Simulation summary

cubic cobalt silicide CoSi2 in Fm-3m, (111) cleavage with Se replacing Si atoms at the fracture plane, fluorite (C1) structure, 2.05 Se atoms/nm², i.e. 1 per 4 primitive cells of the cleavage plane, no net charge in the cell, fracture between atomic planes separated by 1.53 Å, both surfaces terminated by Si
functional: DFT-r2SCAN
decohesion stress at 0.25 Å opening without atomic relaxation: 22.6 GPa
decohesion stress at 0.45 Å opening without atomic relaxation: 25.4 GPa
decohesion stress at 0.65 Å opening without atomic relaxation: 23.3 GPa
decohesion stress at 0.9 Å opening without atomic relaxation: 17.7 GPa
decohesion stress at 1.4 Å opening without atomic relaxation: 6.02 GPa
decohesion stress at 2.2 Å opening without atomic relaxation: 1.62 GPa

Cu in Fm-3m, cleavage through a sheet of Ta on Cu sites in the (100) plane, 3.92 Ta per nm² or 1 per 4 primitive cells of the plane, neutral cell, cut between atomic planes 1.79 Å apart
functional: DFT-r2SCAN
decohesion stress at 2.2 Å opening without atomic relaxation: 5.40 GPa

TiAl3 in I4/mmm, cleavage on the (100) plane, D022 structure, cut between atomic planes 1.91 Å apart, with Ti and Al outermost on both sides
functional: DFT-r2SCAN
remark: r2SCAN probably overstates the clean faces' magnetism
decohesion stress at 0.15 Å opening without atomic relaxation: 11.4 GPa
decohesion stress at 0.3 Å opening without atomic relaxation: 19.1 GPa
decohesion stress at 0.45 Å opening without atomic relaxation: 23.5 GPa
decohesion stress at 0.6 Å opening without atomic relaxation: 25.5 GPa
decohesion stress at 0.67 Å opening without atomic relaxation: 25.7 GPa
decohesion stress at 0.8 Å opening without atomic relaxation: 25.2 GPa

tetragonal iridium oxide IrO2 in P42/mnm, cleavage along the (110) plane, rutile form, two oxygen-terminated surfaces, layer spacing at the cut 0.74 Å before cleavage
functional: DFT-r2SCAN
remark: may be of another magnetic state
decohesion stress at 0.15 Å opening without atomic relaxation: 25.7 GPa
decohesion stress at 0.3 Å opening without atomic relaxation: 33.9 GPa
decohesion stress at 0.37 Å opening without atomic relaxation: 34.5 GPa
decohesion stress at 0.45 Å opening without atomic relaxation: 33.7 GPa
decohesion stress at 0.6 Å opening without atomic relaxation: 30.1 GPa
decohesion stress at 0.8 Å opening without atomic relaxation: 23.7 GPa

hexagonal niobium silicide NbSi2 in P6222, cleavage along the (0001) plane, C40, Nb–Si/Nb–Si cleavage, interplanar distance 2.19 Å at the cut
functional: DFT-r2SCAN
remark: r2SCAN probably overstates the clean faces' magnetism
decohesion stress at 1.05 Å opening without atomic relaxation: 27.0 GPa
decohesion stress at 1.4 Å opening without atomic relaxation: 17.0 GPa
decohesion stress at 1.9 Å opening without atomic relaxation: 7.10 GPa
decohesion stress at 2.6 Å opening without atomic relaxation: 2.10 GPa
decohesion stress at 3.6 Å opening without atomic relaxation: 0.54 GPa

monoclinic gallium oxide Ga2O3 in C2/m, (100) cleavage through a layer of interstitial H, β-Ga2O3-type, lattice b < c < a, β = 104°, H at 11.29/nm² or 2 per primitive surface cell, charge-neutral, 1.83 Å gap at the cut, O-terminated top and bottom
functional: DFT-r2SCAN
remark: the guests' form in the crystal is probably only metastable
decohesion stress at 0.25 Å opening without atomic relaxation: 9.00 GPa
decohesion stress at 0.4 Å opening without atomic relaxation: 9.87 GPa
decohesion stress at 0.45 Å opening without atomic relaxation: 9.94 GPa
decohesion stress at 0.65 Å opening without atomic relaxation: 8.43 GPa
decohesion stress at 0.9 Å opening without atomic relaxation: 6.59 GPa
decohesion stress at 1.4 Å opening without atomic relaxation: 3.55 GPa

Pt2Si in I4/mmm, cleavage on the (001) plane, cut between atomic planes 1.49 Å apart, with Si outermost on one side and Pt on the other
functional: DFT-r2SCAN
decohesion stress at 0.15 Å opening without atomic relaxation: 14.2 GPa
decohesion stress at 0.3 Å opening without atomic relaxation: 22.4 GPa
decohesion stress at 0.45 Å opening without atomic relaxation: 26.3 GPa
decohesion stress at 0.6 Å opening without atomic relaxation: 27.3 GPa
decohesion stress at 0.8 Å opening without atomic relaxation: 25.6 GPa
decohesion stress at 1.05 Å opening without atomic relaxation: 20.9 GPa